Calculated properties

GFN1-xTB (tight binding) run on Al4AsP3 (No. 160) (remark: without LO-TO splitting) finished: highest optical phonon frequency at Γ = 423 cm^-1
PET-OMat-S+D3(BJ) (machine-learned potential) run on Ca3Se2Te (P-3m1) finished: lowest ω_opt(Γ) (< 0 if imaginary) = 84.51 cm^-1
r²SCAN run on InGaAlP3 (indium gallium aluminum phosphide) (No. 156), +0.5% (0001) biaxial strain finished: lowest ω_opt(Γ) (< 0 if imaginary) = 58.27 cm^-1, directionally averaged lattice thermal conductivity κ_L at room temperature = 36.45 W/(m·K), lattice thermal conductivity κ_⊥ (normal to c) at room temperature = 41.70 W/(m·K), phonon thermal conductivity along the c-axis at room temperature = 25.95 W/(m·K), average κ_L at room temperature (isotopically pure) = 37.09 W/(m·K)
r²SCAN run on LaMo2NSi2 (No. 139) finished: computed band gap = 0.0 eV
HISS run on AsOTa (No. 14) (remark: doubtful) finished: computed minimum direct band gap = 0.762 eV
LDA run on rock-salt NTi, +1.5% (001) biaxial strain, out-of-plane dimension fixed finished: density of states within about 0.2 eV of the Fermi energy = 0.409 states/eV per atom, mean magnitude of the group velocity on the Fermi surface = 7.160 10⁵ m/s, ħω_p (directional average) = 7.794 eV, basal-plane Drude plasma energy ħω_p = 7.741 eV, c-axis Drude plasma frequency = 7.900 eV, orientation-averaged ρλ product = 6.010 10⁻¹⁶ Ω m²; vs expt.: unstrained NTi (Fm-3m): plasma energy 7 eV
PBEsol run on BaSrGa2 intermetallic (No. 123) finished: incompressibility = 31 GPa
r²SCAN run on Ca4Ir3RhAg2 intermetallic (No. 8) finished: density of states within about 0.4 eV of the Fermi energy = 0.566 states/eV per atom, max. Γ phonon freq. (computed cell) = 237.7 cm^-1, E_mix (ref. Ca2Rh2Ag and Ca2Ir2Ag, both Immm) = 8.179 meV/atom
HSE06 run on Ru3As7P5 (P1) finished: theoretical density = 6.272 g cm⁻³, average nearest-neighbour interatomic distance = 2.301 Å, unit-cell parameter a = 4.890 Å, lattice parameter b = 7.456 Å, length of lattice vector c = 7.809 Å, average distance from P to its 4 nearest neighbors = 2.338 Å
SevenNet-0 (machine-learned potential) run on NbNi2Mg intermetallic (No. 123) finished: lowest ω_opt(Γ) (< 0 if imaginary) = 141.2 cm^-1
HSE06 run on Mg2SeTe (No. 166), -2.4% (0001) biaxial strain finished: computed minimum direct band gap = 2.055 eV
HSE06 run on NbMnFeSn (F-43m) (remark: without LO-TO splitting) finished: highest optical phonon frequency at Γ = 296 cm^-1
r²SCAN run on Ca4ZnCuO6 (calcium zinc copper oxide) (No. 12) finished: magnetic moment per atom = 0.1 Bohr magnetons per atom
HSE06 run on WTaTiC3 (P-6) finished: computed band gap = 0.0 eV
PBEsol run on Li2MgHgF6 (R3) finished: incompressibility = 54 GPa
PBEsol run on Ge4S4SeTe (No. 1) finished: incompressibility = 9 GPa